Calculated properties

Calculations on the reaction Cu(hfac)(vtms)* + H* → Cu(vtms)* + Hhfac* on Al/Cu-terminated θ-CuAl2(101) (Hhfac: hexafluoroacetylacetone (enol), hfac: hexafluoroacetylacetonate, vtms: vinyltrimethylsilane, SiC5H12) with rev-vdW-DF2 (remark: this method missed its lab check; only an estimate, as no saddle converged) yield an activation barrier from the separately adsorbed reactants of 0.75 eV.
With DFT-LDA, we obtain for a perovskite superlattice with BaTiO₃ and BaZrO₃ layered parallel to the (001) plane (1 and 1 cation planes in turn, stress-free, space group Pmc21, pseudocubic axes a ≤ b, single domain at 0 K and fixed strain) (remark: the same calculation in r2SCAN+rVV10 missed its lab check; the cell is polar, so this may be a frozen ferroelectric's response) a mean static permittivity of 41.6, a static permittivity normal to the layers of 57.4, a static permittivity along a of 33.7, a static permittivity along b of 33.7 and a static permittivity along c of 57.4.
With ωB97M-V//ωB97X-D3(BJ), we obtain for the gas-phase dissociation WO2(NEt2)2 → WO(NEt2)2 + O (remark: not checked against measurements) a bond dissociation energy at 0 K of 7.07 eV.
Calculations on the band of the wag of BH2 bonded to Si (one mode per cell) at the reacting site after the step BH3(g) → BH2* + H* (at the two atoms of one dimer (bare Si and bare Si)) on clean Si₀.₂₅Ge₀.₇₅(001) (2 × 1) (slab model with a cell area of 2.5 nm²) with r2SCAN+rVV10 (remark: the product may have lower forms) yield a harmonic wavenumber of 856 cm-1 and a harmonic wavenumber with D in place of H of 662 cm-1.
Calculations on C₂H₅ on EtCp-precovered Mo(110) (2.3 EtCp/nm²) (periodic surface cell of 1.75 square nanometres) with r2SCAN+rVV10//rev-vdW-DF2 (remark: the same calculation in rev-vdW-DF2 missed its lab check on clean surfaces; the clean surface's cell may differ in width) yield a change in adsorption energy from the clean surface (positive if weaker) of 0.54 eV.
With rev-vdW-DF2, we obtain for an ordered monolayer of the phosphonic acid C6H2F5O3P (R-PO(OH)2 → RPO3H* + H*, R = pentafluorophenyl, H* on a surface anion) on bare m-HfO₂(1̄11) surface (areal density 3.44 nm⁻², 3-molecule supercell) (remark: this kind of calculation missed its lab check) a monolayer thickness (from the uncoated surface's top atom to the molecules', not counting H) of 7.1 Å.
Calculations on an In atom (bonded to 4 O; 3.74 Å from the defect) at an O vacancy holding one H (charge -1; as H on metal; the missing O was bonded to 3 In; nearest metals In at 1.9 Å, In at 2.0 Å, In at 3.4 Å, In at 3.5 Å and Zn at 3.5 Å) in indium zinc oxide (amorphous, 5 In per 1 Zn) with r2SCAN meta-GGA (remark: not checked against measurements; a learned potential made the glass; it may ionize in a larger cell; metals trap two of the electrons, and in HSE06 such forms are almost never as stable as charge +1; without the cell's charged background, about 0.2 eV higher per unit of positive charge; with the core hole its sign may differ) yield an initial-state In 1s binding-energy shift (relative to its element's mean in the defect-free film) of 0.18 eV and an initial-state In 1s binding-energy shift (relative to the same atom without the defect) of -0.12 eV.
With optB86b-vdW on r2SCAN geometries, we obtain for Ga migration by the interstitial mechanism in Ni3Si (Pm-3m) (remark: not checked against measurements) a migration barrier (within the (010) plane) of 0.89 eV, a migration barrier (in all three dimensions) of 1.35 eV and a solution energy at the highest saddle (against bulk Ga) of 4.04 eV.
Calculations on thermal ALD of MoSi2 on Si-terminated tetragonal MoSi2(112) from MoI4, then SiH3N(CH3)2 (doses: 10 Pa for 2 s then 100 Pa for 10 s, with 5 s purges) with a mean-field microkinetic model on optB88-vdW//rev-vdW-DF2 (worse than guessing on published processes) (remark: this model missed its lab check; growth from the precursor alone may be false; some by-products' volatility is assumed; saturation is unsure, as dense layers rebuild the surface; self-limited growth, with solid Si3N4 favoured; the amount may depend on the film's assumed reach) yield a net Mo growth per cycle (300 °C) of 20 atoms/nm² and a net Si growth per cycle (300 °C) of 40 atoms/nm².
With rev-vdW-DF2 on r2SCAN+rVV10 geometries, we obtain for the reaction Zn-O + CH3OH → Zn-OCH3 + H-O of one molecule with one Zn-O bond in amorphous InGaZnO₄ network (one representative bond, r = 1.99 Å, attacked atom Zn (neighbors O ×5), leaving atom O (neighbors Zn ×3, Ga ×1, angles to the bond 101°/105°/132°)) (remark: barely checked against measurements; a learned potential made the glass; other bonds change too; probably about 0.2 eV too low, to judge by coupled cluster on molecules; the search is unsure in glasses with a metal; a higher saddle may lie on the way) a transition-state energy (relative to the free gas and the empty glass) of 3.90 eV and an activation barrier (from the molecule's lowest state beside the bond) of 0.32 eV.
Calculations on CO on GaN(101̄0) with every surface Ga bonded to one F and every surface N bonded to one H (molecular adsorption, coverage 1.01 nm⁻²) with r2SCAN+rVV10 yield a deformation energy of the surface of 0.01 eV, a deformation energy of the adsorbate of 0.00 eV, an interaction energy of the deformed adsorbate and surface of -0.30 eV, a nonlocal dispersion term of the adsorption energy of -0.10 eV, a zero-point energy change on adsorption of 0.03 eV and a highest harmonic wavenumber of the adsorbate of 2219 cm-1.
With r2SCAN+rVV10, we obtain for a free-standing (100) film of 6 cation layers cut from polar orthorhombic (Pca21) ZrO2 (polar axis c, with 1 HF taken up on each face per 26 Å² cell) (remark: not checked against measurements; the bare film is only metastable) an energy change from the bare film (per HF taken up, negative if favorable) of -2.482 eV.
With harmonic transition-state theory on r2SCAN+rVV10//rev-vdW-DF2, we obtain for the decomposition of surface-bound CF₃ to surface-bound CF₂ and fluorine adatom on Rh(100) (remark: the same calculation in rev-vdW-DF2 missed its lab check on barriers) a log10 of the forward rate constant in s⁻¹ (200 °C) of 9.3, a log10 of the forward rate constant in s⁻¹ (300 °C) of 10.0, a log10 of the forward rate constant in s⁻¹ (400 °C) of 10.4 and a log10 of the backward rate constant in s⁻¹ (300 °C, per site at unit coverages) of 3.9.
With RPBE//r2SCAN+rVV10, we obtain for the reaction O-La(iPrCp)2* + H2O + H2O → O-La(iPrCp)(OH)* + iPrCpH + H2O (co-reactant's ligand exchange; following O-H* + La(iPrCp)3 → O-La(iPrCp)2* + iPrCpH; the grafted La is bonded to two O and two OH of the surface) on α-cristobalite SiO2(101) with 4.9 single silanols per nm² (1.63 nm² cell) (remark: r2SCAN+rVV10 missed its lab check on barriers; a higher saddle may lie on the way) an activation barrier (from the adsorbed state) of 1.31 eV, a transition-state energy (relative to the separated reactants) of 0.56 eV, a reverse barrier (from the adsorbed products) of 1.05 eV and an overall barrier (largest rise from any state to a later one, desorption included) of 1.31 eV.
With DFT (PBEsol), we obtain for antipolar orthorhombic (Pbca) HfO2 with La on 9.38% of the cation sites and V on 9.38% of the cation sites (stress-free, one quasi-random Hf26La3V3O64 cell) (remark: not checked against measurements) a shortest edge of the pseudocubic cell of 5.025 Å, a middle edge of the pseudocubic cell of 5.084 Å and a longest edge of the pseudocubic cell of 5.240 Å.
With BEEF-vdW on rev-vdW-DF2 geometries, we obtain for an ordered monolayer of the phosphonic acid C12H27O3P (R-PO(OH)2 → RPO3H* + H*, R = dodecyl, H* on a surface anion) on clean β-Ga₂O₃(010) (remark: not checked against measurements; the uncoated surface has a lower, rebuilt form; a small difference, which magnifies errors; at one density or more, protons moved, so the layer isn't quite the equation's product; at one density or more, includes a rearrangement of the surface) a reaction energy per added molecule (on going from 1.46 to 2.91 per nm², negative if favourable) of -3.5 eV and a reaction energy per added molecule (on going from 2.91 to 4.37 per nm², negative if favourable) of -2.4 eV.
With r2SCAN on r2SCAN+rVV10 geometries, we obtain for a C atom (in C10H14InO4; bonded to O and 2 C; one of 4 alike) of the adsorbed product of the step O-H* + In(acac)3 → O-In(acac)2* + Hacac on hydroxylated wurtzite ZnO(0001) with a bridging OH density of 5.6 × 10¹⁴ cm⁻² (areal coverage of 0.92 per square nanometer) (remark: the slab has an unscreened polarization field; the product may have lower forms; less sure, as electrons probably drifted into a level that the hole pulls down) a Bader charge of C (with the core hole, counting its charge) of -0.36 e and an adsorbate's gain of Bader electrons with the core hole (which overstates the charge transfer) of 0.25.
With r2SCAN+rVV10, we obtain for the reaction PH2* + H* → PH* + H2(g) (elimination from an adsorbed fragment; the group's H leaves with the other site's H) at two bonded surface atoms (Ge-PH2 and Ge-H) on otherwise hydrogen-terminated Si(110) surface (computational cell spanning 1.25 nm^2) (remark: the path's product lies well above the lowest) a change in the cell's outward dipole (after the step, with any gaseous product gone, from the surface before the step) of -0.07 e Å.
Calculations on SiH2CH3 adsorbed on Ni/Si-terminated NiSi(111) precovered with 7.8 Ni per nm² (1.16 nm² cell) with rev-vdW-DF2 (remark: a bond is so stretched that an adsorbate may be little more than its pieces; an adsorbed state may be short-lived) yield a net Bader charge on the adsorbate of 0.17 e, a work function change on adsorption of -0.16 eV and a highest harmonic wavenumber of the adsorbate of 3018 cm-1.
Calculations on phosphorus at the silicon position complexed with vanadium at the silicon position in 4H-SiC (P6₃mc) (4H polytype, charge 0, spin 1, on the quasi-cubic site of Si and the quasi-cubic site of Si, about C1 symmetry, nucleus: Si with 4 C at 1.84 to 1.90 Å, 3.09 Å from the atom with the most spin) with PBEsol on HSE06 geometries (remark: the isotropic part lacks core polarization) yield an isotropic ²⁹Si hyperfine coupling a of -24.9 MHz and an axial ²⁹Si hyperfine coupling b (A∥ = a + 2b) of -0.85 MHz.
With r2SCAN meta-GGA, we obtain for an O atom (bonded to 2 In, 1 Ga and 1 Zn; 3.46 Å from the defect) at an O vacancy (charge +2; the missing O was bonded to 2 In and 1 Ga; nearest metals In at 2.3 Å, Ga at 2.6 Å, In at 2.8 Å, Zn at 3.0 Å and In at 3.8 Å) in a-In–Ga–Zn–O with cation ratio In:Ga:Zn = 4:1:1 (remark: such values missed their lab check; a learned potential made the glass) a quadrupole coupling C_Q of ¹⁷O of 2.03 MHz and a field-gradient asymmetry η of 0.60.
With r2SCAN on r2SCAN+rVV10 geometries, we obtain for a surface Al atom (bonded to F and 3 N; 1.7 Å below the adsorbate-free surface's top heavy atom; one of 2 alike) beside intact adsorbed WF6 on AlN(0001) with 3/4 ML of F (1 ML = one per top-layer Al atom) (areal coverage of 1.00 per square nanometer) (remark: the slab has an unscreened polarization field; a bond of the surface opens) a Bader charge of Al (ground state) of 2.43 e and a Bader charge of Al (with the core hole, counting its charge) of 2.78 e.
With HSE06 hybrid DFT, we obtain for silver at the lanthanum position in cubic La₂O₃ (Ia3̄) (24d site, 6-fold O coordination, mean distance 2.45 Å) (remark: less sure for a partly filled d or f shell; r2SCAN misplaces the host's 4f levels; a charge may not be stable; the host's gap may be too narrow) a transition level above valence band (0/-1) of 1.66 eV, a transition level below conduction band (0/-1) of 3.28 eV, a transition level above valence band (-1/-2) of 1.67 eV, a transition level below conduction band (-1/-2) of 3.28 eV, a transition level above valence band (-2/-4) of 4.71 eV and a transition level below conduction band (-2/-4) of 0.23 eV.
With PBE0-D3(BJ)//ωB97X-D3(BJ), we obtain for the gas-phase protolysis Al(CH3CH(CH3)O)(CH3)2 + CH3C(O)OH → Al(CH3CH(CH3)O)(CH3C(O)O)(CH3) + CH4 a reaction enthalpy at 298 K of -206.4 kJ/mol.